We ran transition-state theory on r2SCAN+rVV10 on the reaction N-H* + Hf(OiPr)4 → N-Hf(OiPr)3* + iPrOH (Hf(OiPr)4 = tetraisopropoxohafnium) at a full inhibitor layer of acetylacetone (enol) (bound by Hacac + NH2* → C5H7O2* + NH3; 3.4 per nm²) on amorphous Si3N4 with 4.3 NH2 and 4.3 NH per nm² (1.16 nm² cell, gas at 10 Pa) (remark: not checked against measurements; crowded by its periodic images; from a constrained structure, not a true saddle; its edge-sharing tetrahedra may be unusually reactive; one patch of a glass that a learned potential made; the slab has a lower form; with estimated vibrations) and found that its Arrhenius activation energy of the reaction from the adsorbed state at 250 °C is 5.42 eV, its log10 of the prefactor of the reaction from the adsorbed state in s⁻¹ at 250 °C is 13.1 and its log10 of the first-order rate constant for reaction of the adsorbed species, in s⁻¹, at 250 °C is -39.1.

When the thermal ALD cycle Mo(C6H6)2 / purge / N2H4 / purge for Mo on Mo(321) (doses: 10 Pa for 2 s then 100 Pa for 10 s, with 5 s purges) is calculated with a mean-field microkinetic model on r2SCAN+rVV10//rev-vdW-DF2 (worse than guessing on published processes) (remark: this model missed its lab check; every site acts as a step edge in the model; the precursor already loosens a ligand as it lands; the model has no sink for the precursor's carbon, so any that stays limits growth; saturation is unsure, as dense layers rebuild the surface; no growth of Mo, with solid C favoured; that may be false, as this functional puts deposition too far uphill), the net Mo growth per cycle at 300 °C is 0.00 atoms/nm² and the net Mo growth per cycle at 400 °C is 0.027 atoms/nm².

We ran B2GP-PLYP-D3(BJ)//ωB97X-D3(BJ) on the gas-phase ion-pair formation e⁻ + TiF4(py) → TiF4⁻ + pyridine⁺ + e⁻ (py: pyridine) (remark: not checked against measurements) and found that its thermodynamic threshold (T = 0 K) is 8.40 eV.

When a short-circuited capacitor of (100)-oriented tetragonal Hf0.5Zr0.5O2 (space group P42/nmc) with (110)-oriented molybdenum electrodes (8 cation planes thick, ordered alloy, clamped to the polar phase's lattice, pseudocubic indices, fourfold axis in the plane along the polar phase's long axis, bcc Mo strained to fit the film, abrupt single-domain model, planes counted from an interface, mean of both sides) is calculated with r2SCAN+rVV10 (remark: not checked against measurements), the mean net Bader charge on the cations of cation layer 1 is 2.37 e, the mean net Bader charge on the cations of cation layer 2 is 2.66 e, the mean net Bader charge on the cations of cation layer 3 is 2.67 e and the mean net Bader charge on the cations of cation layer 4 is 2.67 e.

When V_O defect in amorphous In-Ga-Zn oxide, In/Ga/Zn = 4/2/3 (mean value over samples) is calculated with HSE06 + transition-state theory with r2SCAN prefactors (remark: a learned potential made the glass; not checked against measurements), the log₁₀(D / cm² s⁻¹) at 100 °C for EF = E_CBM, including trapping at q = 0 is -19.9, the log₁₀(D / cm² s⁻¹) at 200 °C for EF = E_CBM, including trapping at q = 0 is -15.9, the log₁₀(D / cm² s⁻¹) at 300 °C for EF = E_CBM, including trapping at q = 0 is -13.3 and the log₁₀(D / cm² s⁻¹) at 400 °C for EF = E_CBM, including trapping at q = 0 is -11.4.

When an O atom (bonded to 3 Ti at 2.03 to 2.64 Å and 2 Hf at 2.14 to 2.27 Å; 2.3 Å from the defect's centre; 1.5 Å into the orthorhombic Hf0.5Zr0.5O2 from the electrode's outer plane that the polarization points towards) at F on O's site (2.0 Å into the orthorhombic Hf0.5Zr0.5O2 from the electrode's outer plane that the polarization points towards) in a stack of TiN(111)/o-Hf0.5Zr0.5O2/TiN(111) capacitor with 5.6 excess O atoms/nm² is calculated with PBEsol ΔSCF on r2SCAN geometries (remark: atoms' shifts narrowly missed their lab check; one small model of the interface; the oxide has a head-to-head domain wall; the oxide's binding energies are probably too high), the XPS binding energy of O 1s with respect to the Fermi level, calibrated to a single experimental line is 531.32 eV.

When In1 Pd1 Sr1 [Pnma, orthorhombic] (at the r2SCAN equilibrium geometry, lattice constants ordered b < a < c) is calculated with HSE06 + Boltzmann transport with a constant relaxation time (remark: the same calculation in r2SCAN missed its lab check on Hall coefficients for a constant mean free path; so anisotropic that a polycrystal's value can lie far from the mean), the low-field Hall coefficient R0 for H ∥ a at T = 295 K is 3.07 ×10⁻¹⁰ m³/C, the ordinary Hall coefficient for B ∥ b and ωcτ ≪ 1 at 295 K (RH < 0 for electrons) is -0.998 ×10⁻¹⁰ m³/C, the ordinary Hall resistivity per unit field ρH/B at 295 K for weak B along c (negative for electron-like conduction) is 2.12 ×10⁻¹⁰ m³/C and the ordinary RH at 295 K (low-field limit, directional average, negative if electron-like) is 1.40 ×10⁻¹⁰ m³/C.

We ran harmonic transition-state theory on rev-vdW-DF2 on C2H5* → C2H4* + H* on Al/Ni-terminated NiAl(110) with 4.3 preadsorbed CN per nm² (0.94 nm² surface supercell) (remark: this method missed its lab check on clean surfaces' barriers; the search may have missed a lower arrangement of the layer) and found that its log10 of the forward rate constant in s⁻¹ at 200 °C is 5.5, its log10 of the forward rate constant in s⁻¹ at 300 °C is 6.8, its log10 of the forward rate constant in s⁻¹ at 400 °C is 7.6 and its log10 kb (s⁻¹ per site, unit coverages) at 300 °C is 7.6.